1. zinc-blende GeSi (space group F-43m), Au on Si's site, ordered model, charge +1: r2SCAN + T-matrix (remark: not checked against measurements; rough, as its electronic state depends on the k-points; the real, disordered material conducts heat much less well; sensitive to a small gap between the defect's levels) lowest resonant phonon-scattering frequency (sharp or broad, from the scattering phase shifts) 1.1 THz
2. beta-silicon carbide, manganese replacing carbon, +2 charge state with 3 unpaired electrons, Mn displaced to an interstitial-like position next to a vacancy: HSE06 (partly with r2SCAN force constants) + T-matrix (remark: not checked against measurements; the defect's scattering is probably a little low; a charged defect's resonance can depend on the cell's size; leaves out scattering by the defect's spin or reorientation; from a small supercell, whose images affect the defect strongly) lowest resonant phonon-scattering frequency (sharp or broad, from the scattering phase shifts) 4.1 THz
3. wurtzite AlN, carbon at the aluminum position (CAl), q = -1, with off-site relaxation of the carbon atom: PBEsol (partly with r2SCAN force constants) + T-matrix (remark: not checked against measurements; the defect's scattering is probably a little low; a charged defect's resonance can depend on the cell's size) lowest resonant phonon-scattering frequency (sharp or broad, from the scattering phase shifts) 6.0 THz